Computed values

With r²SCAN+rVV10, we obtain for KSnBi [P6_3mc, #186] a conduction-band effective mass parallel to the ab plane of 0.16 m0 and an electron m* (∥ c) of 0.11 m0.

With r²SCAN+rVV10, we obtain for C4H9Cl3Sn [P2_1/m, #11] an effective mass of electrons at an angle of 5° to [10−1] of 1.2 m0, an effective mass of electrons along the crystallographic b axis of 1.5 m0 and an effective mass of electrons at an angle of 19° to [101] of 4.1 m0.

With r²SCAN+rVV10, we obtain for C18H26Mo4N6O14 [P-1, #2] an a-axis electron effective mass of 1.2 m0.

With r²SCAN+rVV10, we obtain for Ra2SrS3 [P-3m1, #164] a conduction-band effective mass parallel to the ab plane of 0.45 m0 and an electron m* (∥ c) of 0.46 m0.